First-principles data

| Compound | Symmetry | Case | Functional | Remark | Result |
|---|---|---|---|---|---|
| MnSnGe | P4/nmm | - | PBE | not the ground state | net moment 0.92 μB per atom |
| manganese disulfide | Pa$\bar{3}$, #205 | - | PBE | - | net moment 0.33 μB per atom |
| wurtzite InN | P63mc | (11-20) surface, 3.6 Å film | MACE-MPA-0+D3(BJ) (machine-learned potential) | - | surface energy 1.31 J/m² |
| β-Ti$_{3}$Au | - | - | r2SCAN+rVV10 | - | density of states within about 0.4 eV of the Fermi level 1.008 states/eV per atom |